Computed values

DFT-r2SCAN predicts that CaAlAsO (space group P6_3mc, #186) has a formation energy per atom of -2.07 eV/atom.

DFT-r2SCAN predicts that Pt3CuAl2 (space group P4/mmm) has a formation energy per atom of -0.81 eV/atom.

DFT-r2SCAN gives ScTiIn (space group Cmcm, #63) a formation energy per atom of -0.34 eV/atom.

DFT-r2SCAN predicts that LaNiPdZn (space group R3m) has a formation energy per atom of -0.54 eV/atom.

DFT-r2SCAN gives La3Pd4Cu4 (space group Immm) a formation energy per atom of -0.48 eV/atom.

DFT-r2SCAN predicts that BaPbCd2F8 (space group I-4m2, #119) has a formation energy per atom of -2.89 eV/atom.

DFT-r2SCAN gives La2RhGa2 (space group C2/m, #12) a formation energy per atom of -0.77 eV/atom.

DFT-r2SCAN gives AgIn2Ga2 (space group P4/mbm, #127) a formation energy per atom of 0.08 eV/atom.

DFT-r2SCAN predicts that LaAu2Zn3 (space group P6/mmm) has a formation energy per atom of -0.54 eV/atom.

DFT-r2SCAN gives CuZn11Ga17 (space group Cm, #8) a formation energy per atom of 0.09 eV/atom.

DFT-r2SCAN predicts that TiPtAl (space group P-62c, #190) has a formation energy per atom of -0.99 eV/atom.

DFT-r2SCAN predicts that LaRh12B6 (space group R-3m) has a formation energy per atom of -0.45 eV/atom.